Simulation summary

According to r2SCAN+rVV10, CaOHI (Pnma) has an average volume per atom of 19.4 Å³ per atom.
At the r2SCAN+rVV10 level, In3YTe4 (Pm-3m) shows an average volume per atom of 30.7 Å³ per atom.
According to r2SCAN+rVV10, BiPdLa (P-4m2) has an average volume per atom of 27.4 Å³ per atom.
At the r²SCAN level, ordered Ca13Te0.5S13.5 (I4/mmm) shows an average volume per atom of 23.3 Å³ per atom.
At the r²SCAN level, LiGe2N3 (Cmc21) shows an average volume per atom of 11.0 Å³ per atom.
At the r2SCAN+rVV10 level, chromium(III) oxide chloride (Pmmn) shows an average volume per atom of 15.7 Å³ per atom.
At the r²SCAN level, AlCu2 (Cmcm) shows an average volume per atom of 12.3 Å³ per atom.
At the r²SCAN level, Ba2MnNbO6 (I4/mmm) shows an average volume per atom of 13.4 Å³ per atom.